Simulation summary

NaCaPd6Ge [R3m] by r²SCAN → calculated bandgap 0.00 eV
IrCs2O3 [Immm, no. 71] by r²SCAN → enthalpy of formation -1.25 eV/atom
RbCr2F6 [Fm-3m] by r²SCAN → enthalpy of formation -2.98 eV/atom
LiSrCl3 [P63/mmc] by r2SCAN+rVV10 → density 3.20 g/cm³, cohesive energy Ec 3.97 eV/atom
Ni3Mn2Ce [Cmmm, no. 65] by r²SCAN → density 7.77 g/cm³, formation energy with respect to competing phases 76 meV/atom, cohesive energy Ec 4.31 eV/atom, density of states at the Fermi level 0.86 per eV per atom
Re2La5N9 [I4/mmm, no. 139] by r²SCAN → magnetic moment per atom 0.00 μ_B/atom
MoMnCo2O6 [R3, no. 146] by r2SCAN+U → enthalpy of formation -1.68 eV/atom
Cu2Eu4S5 [P-3m1, no. 164] by GGA-PBE → density 6.19 g/cm³, cohesive energy Ec 4.35 eV/atom, density of states at the Fermi level 0.35 per eV per atom
Fe3SiO5 [P-31m, no. 162] by r2SCAN+U → magnetic moment per atom 0.00 μ_B/atom
Be2BO3HF2 [R32, no. 155] by HSE06 → calculated bandgap 7.98 eV
CrLiCl2F [C2/c, no. 15] by r2SCAN+U → density 2.71 g/cm³, formation energy with respect to competing phases 102 meV/atom
LuNaTe2 [P63/mmc, no. 194] by r2SCAN+rVV10 → enthalpy of formation -1.45 eV/atom